Simulation summary

amorphous mixed oxide of indium, gallium and zinc in the atomic proportions 4:1:1, O atom (bonded to 3 In and 1 Zn; 3.69 Å from the defect) at an O vacancy (charge 0; the missing O was bonded to 4 In; nearest metals In at 1.7 Å, In at 1.9 Å, In at 2.4 Å, In at 2.7 Å and In at 3.5 Å) by DFT-r2SCAN (remark: not checked against measurements; a learned potential made the glass; with the core hole its sign may differ) => initial-state ΔBE(O 1s) vs. the O mean in the defect-free film 0.07 eV, initial-state chemical shift of the O 1s XPS binding energy from the same atom's defect-free value 0.26 eV
ligand redistribution RuF5(g) + SiH2Cl2(g) → RuClF4(g) + SiH2ClF(g) by r2SCAN-D4//ωB97X-D3(BJ) (remark: not checked against measurements) => ΔH‡(298 K) from separated reactants on the quartet surface -61.2 kJ/mol
TiN(111) slab capped by a complete O plane in place of the next N plane, with one O–H bond per three capping O atoms, F atom (in HF, which has no bond to the surface; bonded to H; donating an H bond to O) of reacted hexafluorobutadiene (split into C4HF5 (with H from the slab, with no bond to the surface) and HF (with H from the slab, with no bond to the surface)), surface coverage 1.08 nm⁻² by r2SCAN+rVV10 (remark: an idealized termination; other products may be lower) => r(F-H) 0.94 Å, donated H-bond length (H···O) 1.67 Å, height relative to the topmost heavy atom of the surface before adsorption 2.4 Å
zinc-blende SiGe, Sn atom occupying a Ge lattice site (Sn_Ge), an ordered alloy, charge 0, atom: Si with 3 Ge at 2.39 Å and 1 Sn at 2.54 Å, 2.5 Å from the defect by HSE06 ΔSCF on r2SCAN geometries (remark: such values missed their lab check; metastable, as the same atoms form a lower defect; one k-point can split like atoms by about 0.3 eV; the frozen core may make Si's shifts 10 to 20% too large) => Si 2p XPS chemical shift relative to the defect-free host -0.17 eV